{"formula": "H-terminated Si(100)-(2×1) with one H per dimer atom", "case": "reaction Si-H* + Si(nPr)(OMe)3 → Si-Si(nPr)(OMe)2* + MeOH (ligand exchange on a hydrogen-ended surface), 1.18 nm² cell", "xc": "r²SCAN+rVV10", "H-O distance at the transition state (a bond that the reaction forms) [Å]": 0.99, "Si-Si distance at the transition state (a bond that the reaction forms) [Å]": 2.93, "Si-H distance at the transition state (a bond that the reaction breaks) [Å]": 2.27, "Si-O distance at the transition state (a bond that the reaction breaks) [Å]": 1.81, "lower bound on the transition state's imaginary frequency [cm-1]": 82}
{"formula": "Y-substituted m-phase Hf0.5Zr0.5O2 (P21/c) with an Y cation fraction of 6.25% and a compensating O-vacancy fraction of 1.56%", "case": "clamped to the polar phase's (001) plane at 0% biaxial strain, in its own lowest orientation, one quasi-random Hf15Zr15Y2O63 cell", "xc": "r²SCAN", "remark": "not checked against measurements", "mean static permittivity (at fixed strain)": 18.5, "static permittivity normal to the film (at fixed strain, with its long axis along the film's normal and its twofold axis in the film's plane)": 16.0, "mean optical permittivity": 4.63, "lowest principal static permittivity (at fixed strain)": 15.6, "middle principal static permittivity (at fixed strain)": 19.7, "highest principal static permittivity (at fixed strain)": 20.1}
{"formula": "copper (Cu)", "sg": "Fm-3m, No. 225", "case": "Mg-Cl complex formed by replacing two Cu atoms with one Mg and one Cl, 108-site supercell, 4.42 Å apart, on lattice sites 4.37 Å apart, sharing 2 host neighbours", "xc": "r²SCAN", "change in the relaxation volume on pairing [Å³]": 0.5, "largest displacement of a host atom [Å]": 0.10, "Bader charge of Mg [e]": 1.53, "shortest Mg-Cu distance [Å]": 2.56, "displacement of Mg off the lattice site [Å]": 0.03, "Bader charge of Cl [e]": -0.61}
{"formula": "the aqueous cleavage of the Si-Ge bond of SiH(GeH3)(SiH3)-GeH3 (a cluster model of SiGe) by OH⁻", "case": "3 further explicit waters, etchant at 1 mol/L, direct path with no adduct", "xc": "PBE0-D3(BJ)/SMD//B3LYP-D4", "remark": "this method missed its lab check; ωB97M-V's barriers for Ge and SiGe are far above those from measured etch rates", "Gibbs energy barrier at 25 °C (largest rise from the reactants or any minimum reached first) [kJ/mol]": 71.7, "log10 of the Eyring rate per bond in s⁻¹ (25 °C, 1 mol/L of etchant)": 0.2}